Simulation summary

crystal & symmetry & case & theory & remark & result \\
\hline
NaSr$_2$AgCl$_6$ & R3 & - & r²SCAN & - & E$_f$ -2.22 eV per atom \\
KGaSSe & R3m & - & r2SCAN+D3(BJ) & without LO-TO splitting & top zone-centre optical mode 320 cm⁻¹ \\
MnCoNiTl & F$\bar{4}$3m & - & LDA & - & magnetic moment per atom 1.17 Bohr magnetons per atom \\
FeSbS & Pmn2$_1$ & - & GGA-PBEsol & - & E$_f$ -0.39 eV per atom \\
GaAl$_6$N$_3$As$_4$ & C2/m & - & HSE & - & density of states within about 0.4 eV of the Fermi energy 0.136 states/eV per atom \\
MgCd$_3$S$_4$ & P3m1 & - & HISS & - & V/N 24.4 Å³ per atom \\
TaRuNiCu & Pmmm & (001)-plane biaxial strain: -1.6% & HISS & - & V/N 12.8 Å³ per atom \\
Zn$_2$Cd$_2$SSe$_2$Te & Cm & - & SevenNet-0 (machine-learned potential) & - & E$_f$ -0.61 eV per atom \\